RuCl4/Ru(0001) adsorption system | rev-vdW-DF2 | shortest Ru(adsorbate)–Ru(surface) bond length: 2.44 Å | nearest-neighbour Cl_ads–Ru_surf distance: 2.40 Å | longest Ru–Cl bond in the adsorbed species: 2.41 Å